Cs₂HgO₂ in I4/mmm, hole-type charge carriers; HSE06 with spin–orbit coupling; thermoelectric power at 600 K and a carrier density of 1e+18 cm⁻³ 782 μV K⁻¹; thermoelectric power at 600 K and a carrier density of 1e+19 cm⁻³ 584 μV K⁻¹; thermoelectric power at 600 K and a carrier density of 1e+20 cm⁻³ 387 μV K⁻¹; thermoelectric power at 600 K and a carrier density of 1e+21 cm⁻³ 196 μV K⁻¹
Sr6Co3ScO12 in P1; r2SCAN+U (remark: has imaginary modes; without LO-TO splitting); ω_max(Γ) 619 1/cm
BaO₄SiSr in P2₁2₁2₁; r2SCAN meta-GGA; α_e 2.80; binding energy of the electron polaron 144 meV; polaronic electron mass 0.88 m_e; hole polaron coupling constant (Froehlich alpha) 9.01; average energy of the polar longitudinal-optic modes 49 meV
Al₂O₄Zn spinel in Fd3̄m, at a temperature of 300 K; r2SCAN meta-GGA; wavenumber below which vibrational modes carry 50% of the heat current 101 1/cm; wavenumber below which vibrational modes carry 90% of the heat current 303 1/cm